DFT results

r2SCAN run on TmFe4Ge2 (space group P42/mnm) finished: shortest Fe–Ge distance = 2.42 angstrom, shortest Tm–Ge distance = 2.93 angstrom
r²SCAN+rVV10 run on Sr6P2ON (space group C2/m) finished: electric field gradient (EFG) Vzz at nitrogen nuclei = -0.39 ×10²¹ V/m², EFG asymmetry (N) = 0.54, modulus of the nitrogen nuclear quadrupole coupling e²Qq/h = 0.191 MHz, frequency of the uppermost N NQR line = 0.169 MHz